First-principles data

When Cs₂CrI₂Cl₄ [No. 139] is calculated with r2SCAN+U, the ρ is 3.95 g cm⁻³, the signed distance to the hull of all other phases (positive above) is 133 meV/atom and the D(E_F) is 0.70 per eV per atom.
When HfPt₄Cu [No. 123] is calculated with DFT-PBE, the ρ is 18.16 g cm⁻³, the signed distance to the hull of all other phases (positive above) is 6 meV/atom, the cohesive energy E_c is 6.11 eV atom⁻¹ and the D(E_F) is 0.57 per eV per atom.
We ran DFT (r2SCAN) on Mn₃B₁₀ [No. 2] and found that its ρ is 4.74 g cm⁻³, its signed distance to the hull of all other phases (positive above) is 119 meV/atom, its cohesive energy E_c is 5.65 eV atom⁻¹ and its D(E_F) is 0.18 per eV per atom.
When Au₂AlCrO₄ [No. 164] is calculated with r2SCAN+U, the ρ is 9.64 g cm⁻³ and the signed distance to the hull of all other phases (positive above) is 16 meV/atom.
We ran DFT (r2SCAN) on VCoGa₈ [No. 227] and found that its ρ is 6.26 g cm⁻³, its signed distance to the hull of all other phases (positive above) is 61 meV/atom, its cohesive energy E_c is 3.33 eV atom⁻¹ and its D(E_F) is 0.36 per eV per atom.
When TaWRe [No. 99] is calculated with DFT (r2SCAN), the ρ is 18.94 g cm⁻³, the signed distance to the hull of all other phases (positive above) is 23 meV/atom, the cohesive energy E_c is 8.14 eV atom⁻¹ and the D(E_F) is 0.41 per eV per atom.
We ran DFT (r2SCAN) on Cs₂LiAlF₆ [No. 123] and found that its ρ is 4.29 g cm⁻³, its signed distance to the hull of all other phases (positive above) is 80 meV/atom and its cohesive energy E_c is 4.56 eV atom⁻¹.
We ran DFT-PBE on DyAu₄In [No. 216] and found that its ρ is 14.25 g cm⁻³, its signed distance to the hull of all other phases (positive above) is 119 meV/atom and its D(E_F) is 0.16 per eV per atom.